Calculated properties

r²SCAN with HSE06 band edges gives an aluminum vacancy defect in Ga3AlO6 (P-1, no. 2) a ZPL of the conduction-band-to-defect transition (initial charge state -2) of 1.97 eV, a relaxation energy E_rel (electron capture, initial charge -2) of 1.13 eV, an average phonon energy for electron capture in charge state -2 of 59 meV, a lower bound on the Huang–Rhys factor S for electron capture in charge state -2 of 19.1, a classical energy barrier to non-radiative electron capture by the defect in charge state -2 of 0.16 eV and an emission peak energy for radiative electron capture in charge state -2 of 0.84 eV. r²SCAN with HSE06 band edges predicts that an interstitial hydrogen atom in 2H-silicon carbide has a ZPL of the conduction-band-to-defect transition (initial charge state 0) of 1.86 eV, a relaxation energy E_rel (electron capture, initial charge 0) of 0.65 eV, an average phonon energy for electron capture in charge state 0 of 92 meV, a lower bound on the Huang–Rhys factor S for electron capture in charge state 0 of 7.1, a classical energy barrier to non-radiative electron capture by the defect in charge state 0 of 0.56 eV and an emission peak energy for radiative electron capture in charge state 0 of 1.21 eV.